Calculated properties

r2SCAN gives CsSr2PuO5 (Immm) an electron effective mass along c of 19 m0.